{"compound": "tetragonal Al4 C4 Th1", "space_group": "I4/m", "system": "mercury at the aluminum position, site fraction 1/12", "method": "r²SCAN", "average DOS within approximately ±0.4 eV of the Fermi level [states/eV per atom]": 0.267}
{"compound": "cubic C1 Ge3 Si4", "space_group": "P-43m", "system": "neutral carbon vacancy, calculated in a cell of 64 atoms", "method": "GFN1-xTB (tight binding)", "average DOS within approximately ±0.4 eV of the Fermi level [states/eV per atom]": 0.289}
{"compound": "hexagonal tungsten carbide", "space_group": "P-6m2", "system": "hafnium at the tungsten position, site fraction 1/18", "method": "PBEsol", "average DOS within approximately ±0.4 eV of the Fermi level [states/eV per atom]": 0.239}
{"compound": "bcc Fe", "space_group": "Im-3m", "experiment": "ordered moment 2.2 μB (bcc, for Fe, 0 K, neutron diffraction)", "method": "LDA", "average DOS within approximately ±0.4 eV of the Fermi level [states/eV per atom]": 1.015, "spin polarisation in the vicinity of the Fermi level [%]": 27.05, "largest on-site spin moment [μB]": 2.035}
{"compound": "trigonal Mo1 S3 Se1 Ta1", "space_group": "P3m1", "system": "neutral molybdenum vacancy, calculated in a cell of 24 atoms", "method": "r²SCAN", "average DOS within approximately ±0.4 eV of the Fermi level [states/eV per atom]": 0.506}
{"compound": "AgAlTe2", "space_group": "R-3m", "method": "LDA", "remark": "doubtful", "average DOS within approximately ±0.4 eV of the Fermi level [states/eV per atom]": 0.353}
{"compound": "trigonal C1 Hf2 N2 Ti1", "space_group": "P-3m1", "method": "rSCAN", "average DOS within approximately ±0.4 eV of the Fermi level [states/eV per atom]": 0.315}
{"compound": "orthorhombic C8 Hf3 Nb5", "space_group": "Amm2", "method": "PBEsol", "remark": "doubtful", "average DOS within approximately ±0.4 eV of the Fermi level [states/eV per atom]": 0.318}